crystal & case & functional & remark & log10 of the rate constant in s⁻¹ at 100 °C & log10 of the rate constant in s⁻¹ at 200 °C & log10 of the rate constant in s⁻¹ at 300 °C & log10 of the rate constant in s⁻¹ at 400 °C \\
\hline
amorphous SiO2 with 4.1 OH per nm² & reaction O-H* + O-Fe(iPr-amd)* → (O)2Fe* + HiPr-amd (later ligand exchange; following O-H* + Fe(iPr-amd)2 → O-Fe(iPr-amd)* + HiPr-amd; the grafted Fe is bonded to one O of the surface; iPr-amd = N,N'-diisopropylacetamidinato), 1.45 nm² cell & transition-state theory on HSE06-D3(BJ)//r²SCAN+rVV10 & r2SCAN+rVV10 missed its lab check on barriers; a lower path may exist; may be largely strain; one patch of a glass that a learned potential made; the products lie above the transition state & 11.7 & 11.9 & 12.0 & 12.1 \\